NaUO3 (Pnma), (100) surface, ending in 2 O over NaO / r2SCAN+U / surface formation energy 1.1 J/m2
IrSb2 (P21/c), Ir vacancy / r2SCAN with HSE06 band edges / zero-phonon line (ZPL) for electron capture at q = +1 0.44 eV / E<sub>rel</sub> (e⁻ capture at q = +1) 0.08 eV / peak photon energy emitted if electron capture by the +1 charge state is radiative 0.36 eV / PL FWHM (300 K, electron capture, initial charge +1) 0.15 eV
sinoite (Si<sub>2</sub>N<sub>2</sub>O), silicon–oxygen divacancy (V<sub>Si</sub>–V<sub>O</sub>) / PBE0 (remark: v_O–v_Si(-3) may not be converged; v_Si(-3) may not be converged; v_Si can rearrange into a lower defect) / pair binding energy (positive = bound) for V<sub>O</sub> (q = 0) + V<sub>Si</sub> (q = -3) -> (V<sub>O</sub>-V<sub>Si</sub>) (q = -3) 2.57 eV
MgTaCoIr (F-43m), (100) slab, a half layer of MgTa termination above CoIr / r²SCAN / outward relaxation of surface Mg atoms relative to the slab center 0.05 Å / outward relaxation of surface Ta atoms relative to the slab center -0.30 Å